Simulation summary

## Co$_2$Zn (I4/mmm)
r²SCAN results
width of hyperbolic range: 0.00 eV
mean interband ε2 from 800 to 2500 nm: 18

## ZrTiCo$_{11}$ (Imm2)
r²SCAN results
remark: metallic, and in good metals electrons carry most of the heat
bulk over shear modulus: 2.37
longitudinal sound speed: 6.00 km/s
transverse sound speed: 3.12 km/s
mean sound speed: 3.49 km/s
Debye temperature: 452 K
minimum lattice thermal conductivity: 1.3 W/(m K)

## Tl$_2$ScNpS$_4$ (P2/m)
r2SCAN+rVV10 results
distance to the next valence band of its spin: 0.43 eV

## C$_7$H$_8$BrCuNO (P$\bar{1}$)
r2SCAN+rVV10 results
elastic constant (C45): -1.1 GPa
elastic constant (C46): 0.3 GPa
elastic constant (C56): -0.1 GPa

## GdPuBr$_6$ (C2)
r2SCAN+rVV10 results
mean Bader charge (Gd): 2.00 e
mean Bader charge (Pu): 1.92 e
mean Bader charge (Br): -0.65 e

## K2PbHgO4 (P2/m)
r²SCAN results
electron effective mass: 0.37 m_e

## Sc$_{12}$Cr$_5$C$_{15}$ (P$\bar{6}$2m)
r²SCAN results
magnetisation: 0.046 T
spin polarisation at Fermi level: -16 %

## Cr3CoIr12 (P4/mmm)
r²SCAN results
states at Fermi level with spin-orbit coupling: 0.86 per eV per atom
cohesive energy with spin-orbit coupling: 5.91 eV/atom

## PtAgSn2 (P-3m1)
r²SCAN results
absorption of a small sphere in water (400 to 700 nm): 18 μm²/μm³
absorption of a small sphere in water (700 to 1350 nm): 3.8 μm²/μm³

## Zr4Nb2Ga3C3 (C2/c)
r²SCAN results
states at the Fermi level per eV per atom of its element (Zr 4d): 0.52
states at the Fermi level per eV per atom of its element (Nb 4d): 0.60
states at the Fermi level per eV per atom of its element (Ga 4s): 0.014
states at the Fermi level per eV per atom of its element (Ga 4p): 0.15
states at the Fermi level per eV per atom of its element (C 2p): 0.040

## MnGeOS (Pbca)
r²SCAN results
mean Bader basin volume (Mn): 13.1 Å³
mean Bader basin volume (Ge): 15.4 Å³
mean Bader basin volume (O): 14.2 Å³
mean Bader basin volume (S): 25.3 Å³

## CaIrSi$_3$ (I4mm)
r²SCAN results
volume: 17.3 Å³/atom

## PtBi$_4$ (I4$_1$/a)
r2SCAN+rVV10 results
volume: 28.7 Å³/atom

## Ba$_4$Bi$_2$S (C2/m)
r2SCAN+rVV10 shifted to the HSE06 gap results
refractive index at long wavelengths: 3.12
electronic permittivity: 9.76
refractive index at 589 nm: 3.30
birefringence at long wavelengths: 0.362
birefringence at 589 nm: 0.538
onset of direct absorption at 1 per μm: 0.96 eV

## YMgTl (P$\bar{6}$2m)
r²SCAN results
mean Bader basin volume (Y): 18.8 Å³
mean Bader basin volume (Mg): 8.5 Å³
mean Bader basin volume (Tl): 48.6 Å³

## C$_{16}$H$_{14}$CuIN$_2$S$_3$ (P$\bar{1}$)
r2SCAN+rVV10 results
elastic constant (C45): -0.1 GPa
elastic constant (C46): 0.8 GPa
elastic constant (C56): -1.1 GPa

## Nb$_2$NiIr$_5$ (Amm2)
r²SCAN results
bulk modulus: 317 GPa

## Li2Ca2Si5O13 (P-1)
r²SCAN results
mean Bader charge (Li): 0.91 e
mean Bader charge (Ca): 1.64 e
mean Bader charge (Si): 3.34 e
mean Bader charge (O): -1.67 e

## Ti$_3$PdC (Cmcm)
r²SCAN results
bulk modulus: 168 GPa

## CoRhZnSn (F$\bar{4}$3m)
HSE results
calculated band gap: 0.00 eV

## BaSb$_2$As (C2/m)
r2SCAN+rVV10 results
electrons per atom (filled shells, Ba 5p): 6.0
band centre from the Fermi level (filled shells, Ba 5p): -13.99 eV
electrons per atom (filled shells, Sb 5s): 1.8
band centre from the Fermi level (filled shells, Sb 5s): -9.32 eV
electrons per atom (filled shells, Sb 5p): 3.7
band centre from the Fermi level (filled shells, Sb 5p): -2.70 eV

## Y$_4$Fe$_7$Ge$_6$ (Im$\bar{3}$m)
r²SCAN results
magnetic moment: 0.00 μB/atom

## CsSc(CO$_3$)$_2$ (C2/c)
r²SCAN results
nearest neighbours (C–O): 1.28 Å
nearest neighbours (Sc–O): 2.05 Å
nearest neighbours (Cs–O): 2.99 Å

## C15H19BBr2Fe (P-1)
r2SCAN+rVV10 results
field gradient Vzz (Fe): 10.1 ×10²¹ V/m²
field gradient's asymmetry (Fe): 0.50
field gradient Vzz (B): -2.61 ×10²¹ V/m²
field gradient's asymmetry (B): 0.80
quadrupole coupling size (B): 2.56 MHz
highest NQR line (B): 1.41 MHz